Compound, Symmetry, System, Functional, Result
C₂Cl₁₆Si₆, #2, -, HSE06+D3, largest Si–ligand distance in the first coordination shell 2.027 Å
magnesium metasilicate post-perovskite, #63, +2.4% uniaxial strain along [100], HSE06, largest Si–ligand distance in the first coordination shell 1.822 Å; mean transverse strain ε_trans -0.245 %
URh2Si2, Fmmm, -, PBEsol, largest Si–ligand distance in the first coordination shell 2.391 Å
Ru₆Al₄SiGe, #12, -1% uniaxial strain along [100], r2SCAN, largest Si–ligand distance in the first coordination shell 2.559 Å; mean transverse strain ε_trans 0.272 %